First-principles data

HSE06 predicts that the neutral platinum vacancy in ScPtPd2 [P4/mmm, #123] (supercell size: 32 atoms, reference: pure elements) (remark: doubtful: it includes the strain energy of another functional's geometry) has an energy of formation of 2.2 eV.
HSE06 gives a neutral Nb-on-Mo antisite (site 1 of 4) in NbMo15 [Pm-3m] (32-atom cell, Nb-rich) (remark: doubtful: it includes the strain energy of another functional's geometry) an energy of formation of -0.5 eV.
SevenNet-l3i5 (machine-learned potential) predicts that the neutral germanium vacancy in SrCu3Ge2 [P63/mmc, #194] (supercell size: 36 atoms, reference: pure elements) has an energy of formation of 1.0 eV.
TM predicts that a neutral W vacancy in YWN3 [Cmcm] (30-atom cell, from the pure elements) (remark: doubtful: it includes the strain energy of another functional's geometry) has an energy of formation of 11.9 eV.
PET-OMat-S (machine-learned potential) gives the neutral tantalum vacancy (next to 12 Co, 2 Nb and 2 Ta) in ordered Ta0.75Nb0.25Co2 [P-4m2, #115] (supercell size: 24 atoms, reference: pure elements) an energy of formation of 2.4 eV.
r²SCAN gives the neutral copper vacancy in Ca5Cu2Cd [I4/mcm, #140] (supercell size: 32 atoms, reference: pure elements) an energy of formation of 0.6 eV.
LDA gives a neutral sodium-on-arsenic antisite (next to 4 Li and 2 Na) in ordered CsNa0.5Li1.5As [Pm, #6] (supercell size: 32 atoms, reference: pure elements) (remark: doubtful: it includes the strain energy of another functional's geometry) an energy of formation of 3.3 eV.
PET-MAD-S 1.6 (machine-learned potential) predicts that a neutral Sc vacancy (next to 3 P and 3 S) in Sc6P2S3O [P-1] (36-atom cell, from the pure elements) has an energy of formation of 2.7 eV.
r²SCAN predicts that a neutral Bi vacancy in Cu3BiS4 [I-42m] (32-atom cell, from the pure elements) has an energy of formation of 2.6 eV.
PBEsol gives a neutral Nb vacancy (site 1 of 3) in Ta3Nb5P8 [P1] (32-atom cell, from the pure elements) an energy of formation of 4.9 eV.
PBEsol+D3(BJ) predicts that a neutral Sb-on-As antisite (site 1 of 2) in Ga7PAs2Sb4 [Imm2] (28-atom cell, from the pure elements) (remark: doubtful: it includes the strain energy of another functional's geometry) has an energy of formation of 0.3 eV.
PBEsol predicts that a neutral aluminum-on-platinum antisite in CoPt2Al4 [R-3m, #166] (supercell size: 28 atoms, reference: pure elements) has an energy of formation of 3.4 eV.
r²SCAN+D3(BJ) predicts that a neutral selenium-on-yttrium antisite (next to 3 S and 3 Se) in Y6Se2S3 [P-1, #2] (supercell size: 33 atoms, reference: pure elements) has an energy of formation of 2.9 eV.
PET-OMat-S (machine-learned potential) gives the neutral phosphorus vacancy in RbPS3 [Immm, #71] (supercell size: 40 atoms, reference: pure elements) an energy of formation of 1.9 eV.
PBEsol predicts that a neutral Y-on-Hf antisite in Y2HfN3 [P-3m1] (24-atom cell, from the pure elements) has an energy of formation of 0.3 eV.
optB88-vdW gives the neutral titanium vacancy in TiTaNb3 [P-1, #2] (supercell size: 30 atoms, reference: pure elements) (remark: doubtful: it includes the strain energy of another functional's geometry) an energy of formation of 2.7 eV.
vdW-DF-cx gives a neutral native iridium interstitial in Mg2IrInO6 [R3, #146] (supercell size: 40 atoms, reference: pure elements) (remark: not the ground state; doubtful: it includes the strain energy of another functional's geometry) an energy of formation of 1.9 eV.
PBEsol predicts that a neutral In vacancy in In2STe2 [Cm] (35-atom cell, from the pure elements) (remark: doubtful: the cell, or its vacuum, may be too small for this result) has an energy of formation of 2.7 eV.
r²SCAN gives the neutral palladium vacancy (next to 9 Pd and 3 Pt) in Pt2Pd5 [C2/m, #12] (28-atom supercell, Pd-rich conditions) an energy of formation of 1.2 eV.
N12 gives a neutral Se vacancy (next to 2 Ir and 1 Ni) in IrNiSe4 [C2/m] (36-atom cell, from the pure elements) (remark: doubtful: it includes the strain energy of another functional's geometry) an energy of formation of 1.5 eV.
r²SCAN predicts that a neutral interstitial carbon atom in Ca3HfPd4 [P4/mmm, #123] (supercell size: 32 atoms, reference: pure elements) (remark: doubtful) has an energy of formation of 0.1 eV.
PBEsol gives a neutral native indium interstitial in Sc6InS4 [P21/m, #11] (supercell size: 44 atoms, reference: pure elements) an energy of formation of 3.2 eV.
r²SCAN gives the neutral tin vacancy in ordered AgSn0.5Si0.5Te2 [Fmm2, #42] (supercell size: 32 atoms, reference: pure elements) an energy of formation of 0.9 eV.
r²SCAN predicts that the neutral vanadium vacancy in SrVNiAs2 [I-4m2, #119] (supercell size: 25 atoms, reference: pure elements) has an energy of formation of 1.2 eV.
optB88-vdW predicts that the neutral titanium vacancy (site 1 of 2) in Ti4AlC2S [P-6m2, #187] (supercell size: 32 atoms, reference: pure elements) (remark: doubtful: it includes the strain energy of another functional's geometry) has an energy of formation of 4.7 eV.
BEEF-vdW gives a neutral Zn-on-Si antisite (site 2 of 3) in Ru6ZnSi5 [C2/m] (24-atom cell, from the pure elements) (remark: doubtful: it includes the strain energy of another functional's geometry) an energy of formation of 1.3 eV.
r²SCAN gives the neutral tungsten vacancy (site 2 of 2) in W2Mo3AlN6 [P3m1, #156] (supercell size: 48 atoms, reference: pure elements) an energy of formation of 1.3 eV.
PET-MAD-S 1.6 (machine-learned potential) gives the neutral indium vacancy (site 1 of 4) in In9Sn2Bi [P4/mmm, #123] (supercell size: 24 atoms, reference: pure elements) an energy of formation of 0.1 eV.
HSE06 gives a neutral native scandium interstitial in ScNiSi3 [Cmmm, #65] (supercell size: 50 atoms, reference: pure elements) (remark: doubtful: it includes the strain energy of another functional's geometry) an energy of formation of 1.2 eV.
r²SCAN predicts that the neutral oxygen vacancy (next to 3 Co) in Co3Ni2O8 [C2/m, #12] (supercell size: 26 atoms, reference: pure elements) (remark: doubtful) has an energy of formation of 3.0 eV.
r²SCAN predicts that a neutral O vacancy in BaLaO [P4/nmm] (24-atom cell, from the pure elements) has an energy of formation of 6.6 eV.
r²SCAN predicts that the neutral platinum vacancy in VRuCoPt [Pmmm, #47] (supercell size: 32 atoms, reference: pure elements) has an energy of formation of 3.5 eV.